DFT results

| compound | symmetry | case | functional | result |
|---|---|---|---|---|
| NaLuS2 | R-3m | Cd substituting for Na, 1 in 7 | PET-OMAD-S (machine-learned potential) | ΔE$_{sub}$ 1.98 eV |
| SrTiO2Se | P4mm | - | DFT-PBEsol | calculated largest gap near E$_{F}$ 1.242 eV; calculated E$_{gap}$ (HOMO-LUMO) 1.242 eV |